First-principles data

Formula & System & Method & Remark & Segregation energy from a substitutional site in bulk Mo (negative if bound) (most stable site) [eV] \\
\hline
Sn at the Σ3 (112)[1-10] symmetric tilt grain boundary of bcc Mo & area per solute atom of 0.73 nm² & RPBE & the same calculation in r2SCAN missed its lab check & -0.25 \\